{"compound": "stack with a mixed oxide of beryllium (50%) and scandium (50%) between amorphous SiO2 and amorphous HfO2", "method": "r²SCAN", "remark": "a learned potential made the glass", "threshold shift [V]": -0.021, "added thickness [Å]": 1.67, "energy per cation from its crystalline oxide [eV]": 0.336}
{"compound": "stack with a mixed oxide of boron (75%) and gallium (25%) between amorphous SiO2 and amorphous HfO2", "method": "r²SCAN", "remark": "a learned potential made the glass", "threshold shift [V]": 0.026, "added thickness [Å]": 2.16, "energy per cation from its crystalline oxide [eV]": 0.188}